Simulation summary

The etch step (*O)2ZrF2 + HF(g) + H2O(g) → (*O)ZrF3···*OH + H2O(g) (HF adding across the Zr-O back bond, with H2O as the proton's relay; once the site has reacted with 1 HF; Zr in place of the reacting Si atom; the site also has a dative bond to *OH) on α-cristobalite SiO2(101) surface with 4.9 single silanols/nm² (1.63 nm² surface cell) was studied in HSE06-D3(BJ)//r2SCAN+rVV10 (remark: r2SCAN+rVV10 missed its lab check on barriers), where its relative TS energy (separated reactants = 0) equals -1.44 eV.